Computed values

orthorhombic indium orthophosphate (InPO4) (Pnma), +1.2% uniaxial deformation along [010] | PET-OMAD-S (machine-learned potential) | strain energy per atom: 0.727 meV per atom | tension-positive uniaxial stress: 1.520 GPa
orthorhombic tungstia (WO3) (Cmcm), +2.4% biaxial strain parallel to (010), zero out-of-plane strain | vdW-DF-cx | strain energy per atom: 21.59 meV per atom | mean in-plane stress (negative in compression): 9.635 GPa
wurtzite ZnSe (P63mc), +2% biaxial strain in the (0001) plane, other dimensions held | PBE+rVV10L (remark: doubtful: it includes the strain energy of another functional's geometry) | strain energy per atom: -6.218 meV per atom
monoclinic titanium orthosilicate (TiSiO4) (C2), +1.5% uniaxial deformation along [001] | PBEsol | strain energy per atom: 0.503 meV per atom | tension-positive uniaxial stress: 0.567 GPa
triclinic Cd3Br4Cl2 (P-1), -3.6% (100) biaxial strain | LDA | strain energy per atom: 15.03 meV per atom | mean in-plane stress (negative in compression): -2.639 GPa
rhombohedral GaCuPCl (R3m), +3% uniaxial deformation along [0001] | PBEsol | strain energy per atom: 4.835 meV per atom | tension-positive uniaxial stress: 2.687 GPa
orthorhombic ordered Cd0.5Hg0.5S0.5Te0.5 (Pmm2), +1% (001) biaxial strain | r2SCAN | strain energy per atom: 0.675 meV per atom | mean in-plane stress (negative in compression): 0.405 GPa
tetragonal ordered Hf0.2Ti0.8N (I4/m), -0.8% uniaxial deformation along [100] | PET-OMat-S (machine-learned potential) | strain energy per atom: 0.852 meV per atom | tension-positive uniaxial stress: -3.397 GPa
3R-WS2 (R3m), -2% biaxial strain in the (10-10) plane | rev-vdW-DF2 | strain energy per atom: 7.569 meV per atom | mean in-plane stress (negative in compression): -3.427 GPa
orthorhombic ordered MoSe1.5Te0.5 (Imm2), -1.5% (010) biaxial strain | MACE-MPA-0+D3(BJ) (machine-learned potential) | strain energy per atom: 5.498 meV per atom | mean in-plane stress (negative in compression): -2.836 GPa
cubic Li3Bi (Fm-3m), +2.4% biaxial strain in the (001) plane | PBE | strain energy per atom: 2.325 meV per atom | mean in-plane stress (negative in compression): 0.782 GPa
trigonal yttrium lutetium aluminum oxide (YLuAl2O6) (P-3m1), +2.4% uniaxial deformation along [0001] | MACE-MPA-0+D3(BJ) (machine-learned potential) | strain energy per atom: 3.421 meV per atom | tension-positive uniaxial stress: 4.014 GPa
Ti3Co3Ge2Si (P-6), +1.5% biaxial strain in the (10-10) plane | PET-OMat-S (machine-learned potential) | strain energy per atom: 4.932 meV per atom | mean in-plane stress (negative in compression): 3.882 GPa
trigonal tin platinum selenide (Sn2PtSe6) (P-3m1), +2.4% uniaxial deformation along [11-20] | PBE+D3(BJ) | strain energy per atom: 3.415 meV per atom | tension-positive uniaxial stress: 2.026 GPa
trigonal AuCuSn2 intermetallic (P3m1), +1% uniaxial deformation along [0001] | LDA (remark: doubtful) | strain energy per atom: 0.967 meV per atom
2H-molybdenum(IV) telluride (P6_3/mmc), +1.5% axial strain along [11-20] at fixed cross-section | LDA | strain energy per atom: 2.267 meV per atom | tension-positive uniaxial stress: 1.957 GPa